First-principles data

At the r2SCAN+rVV10 level, O₃ on α-cristobalite SiO₂(101) with 4.9 single silanols per nm² (coverage 0.61 × 10¹⁴ cm⁻², molecular state) shows a surface distortion energy of 0.07 eV, an energy cost of distorting the adsorbate from its free geometry to its adsorbed geometry of 0.00 eV, an interaction energy (E_int) of the distorted fragments, adsorbate and surface of -0.41 eV, an adsorption energy contribution from nonlocal vdW correlation of -0.13 eV, a ΔE_ZPE on adsorption of 0.03 eV and a highest-frequency harmonic mode of the adsorbate of 1242 cm^-1.
At the r²SCAN level, an O atom (bonded to 2 In and 2 Zn; 2.93 Å from the defect) at an O vacancy (charge 0; the missing O was bonded to 1 In, 1 Ga and 2 Zn; nearest metals Ga at 1.7 Å, In at 1.9 Å, Zn at 2.0 Å, Zn at 2.6 Å and Ga at 2.8 Å) in amorphous mixed oxide of indium, gallium and zinc in the atomic proportions 2:1:3 (remark: not checked against measurements; a learned potential made the glass; it may ionize in a larger cell; with the core hole its sign may differ) shows an initial-state O 1s core-level shift (CLS) from the mean O binding energy in the defect-free film of -0.19 eV and an initial-state O 1s core-level shift (CLS) from the same atom's binding energy in the pristine structure of -0.15 eV.
At the one-shot HSE06 on r2SCAN+rVV10 orbitals and geometries level, a substrate-free HfO₂ film with a thickness of 12 cation layers, cut parallel to the (101) plane of the polar Pca21 crystal (polar axis along c, 3 H₂O adsorbed on each surface and 1 H⁺ transferred from the positive to the negative surface per 36 Å² cell) (remark: not checked against measurements; some molecules are loosely bound and turn easily; sensitive to the arrangement of H) shows an ionisation potential shift relative to the clean slab (measured from the bulk valence band maximum, averaged over the two faces) of -0.36 eV.
According to r2SCAN+rVV10, polar orthorhombic (Pca2_1) HfO₂, Y on 3.12% of cation sites, Sc on 3.12% of cation sites, compensating O vacancies on 1.56% of O sites (0 GPa, Hf₃₀YScO₆₃ quasirandom supercell, single configuration, single domain, 1-axis on the long axis, 3-axis on the polarization vector as defined from cubic fluorite) (remark: not checked against measurements) has an elastic stiffness coefficient c11 (Voigt notation) of 393 GPa, an elastic stiffness coefficient c22 (Voigt notation) of 402 GPa, an elastic stiffness coefficient c33 (Voigt notation) of 400 GPa, an elastic stiffness coefficient c23 (Voigt notation) of 133 GPa, an elastic stiffness coefficient c13 (Voigt notation) of 120 GPa and an elastic stiffness coefficient c12 (Voigt notation) of 155 GPa.